Computed values

Zn(0001) on ZrSiO4(101) (zircon structure) by r²SCAN+rVV10 -> separation between the metal and substrate slabs 2.31 Å
ZnTe(110)–NiSi₂ interface by r²SCAN with HSE06 band edges (remark: this method failed a lab check: a barrier's change between two contacts on one III–V crystal; this method failed a lab check: a barrier's change between two nitrides or other such compounds on Si or Ge) -> n-type Schottky barrier 1.36 eV, p-type Schottky barrier 0.60 eV
1L phosphorene in contact with Ta₂Se by r²SCAN+rVV10 with HSE06 band edges (remark: this method failed a lab check: a barrier's change between two contacts, against spectra) -> n-type Schottky barrier 0.317 eV, p-type Schottky barrier 1.20 eV
Ag(001)/C(001) (diamond type) interface by r²SCAN+rVV10 (remark: this method failed its lab check) -> separation work 1.74 J/m², adhesion energy Wad (capped at twice the metal's surface energy) 1.74 J/m², θc 70 deg [experiment: Ag on C (graphite): work of adhesion = 0.25 J/m² (1273 K, liquid metal, contact angle)]
film of cubic ZnSe(110) on cubic ZnS(110) by HSE06 (remark: this method missed its lab check) -> conduction-band offset (ZnSe minus ZnS) -0.34 eV
Os(0001)/orthorhombic perovskite-type SrHfO₃(001) interface by r²SCAN+rVV10 -> separation between the metal and substrate slabs 1.69 Å
I-42m Zr3GeO8(001) on I23 Bi12GeO20(100) by r²SCAN+rVV10 with HSE06 band edges -> valence-band offset (Zr₃GeO₈ minus Bi₁₂GeO₂₀) -0.86 eV
phosphorene on CdPSe3 by r²SCAN+rVV10 with HSE06 band edges (remark: this method failed a lab check: barrier for holes) -> valence-band offset (CdPSe₃ minus phosphorene) -0.828 eV
film of orthorhombic CaNb₂O₄(100) on cubic PbS(100) by r²SCAN+rVV10 with HSE06 band edges -> valence-band offset (CaNb₂O₄ minus PbS) 0.34 eV
crystalline Zr3Hf on amorphous HfO2 with 2 O/nm² between them by r2SCAN (remark: a learned potential made the glass; this method failed its lab check) -> effective work function (EWF) 3.433 eV
film of amorphous Si₀.₇Sr₀.₃O₁.₇ on GaN by r²SCAN with hybrid band edges (remark: a learned potential made the glass; this method failed a lab check: barrier for electrons) -> ΔEc (Si₀.₇Sr₀.₃O₁.₇ relative to GaN) 3.135 eV
cubic LiZn(110)/cubic CuI(110) junction by r²SCAN+rVV10 (remark: this method failed a lab check: work of separation) -> ideal work of separation (W_sep) 1.15 J/m²
stannite Cu₂CdGeTe₄(001) contacted by orthorhombic Ag₃Sn(001) by r²SCAN+rVV10 with HSE06 band edges (remark: this method failed a lab check: a barrier's change between two metals on one substrate) -> n-type Schottky barrier 0.14 eV, p-type Schottky barrier 0.38 eV
In(101)/SiC(110) (zinc blende type) interface by r²SCAN+rVV10 -> separation between the metal and substrate slabs 2.26 Å
P substituting for Si at the NiSi(212)/Si(001) interface, 1.69×10¹⁴ atoms/cm² by r2SCAN (remark: a nearly equal site gives another shift; the contact is strongly strained; an idealized interface; this method failed its lab check) -> E(Si site, interior of Si) − E(main interface site) 0.76 eV, substitutional impurity energy in the seventh atomic plane of silicon, referenced to the principal interface site 0.60 eV, energy for Si-site substitution in the third atomic layer of Si with respect to the main interfacial site 0.13 eV, energy at the substitutional site in the second Si atomic layer relative to the main interface site 0.10 eV, energy with respect to the main interfacial site when replacing Si in the first atomic layer of silicon 0.00 eV, substitutional impurity energy on the silicon site in the bulk region of NiSi, referenced to the principal interface site 0.61 eV
Lu3Si5 on InGaAs2(001) by r2SCAN -> interfacial energy γ 0.10 J/m²